Ru2OsP12 (P1)
functional: DFT-LDA
remark: doubtful: it includes the strain energy of another functional's geometry
energy of mixing from OsP4 and RuP4 in the P-1 structure: 0.497 meV/atom